DFT results

We ran DFT (r2SCAN) on Al1 Li1 Mg2 S4 (space group #82) and found that its net moment is 0.00 μB per atom.